We ran PBE on PbSi2Ge3 (space group P3m1) (+0.75% biaxial strain in the (0001) plane) and found that its ε<sub>⊥</sub> (normal to the (0001) plane) is -0.429 %.